| compound | space group | functional | density [g/cm³] | energy above competing phases [meV/atom] | cohesive energy [eV/atom] | states at Fermi level [per eV per atom] |
|---|---|---|---|---|---|---|
| tetragonal copper hafnium fluoride (CuHfF₂) | #139 | r²SCAN | 7.51 | 339 | 5.28 | 0.42 |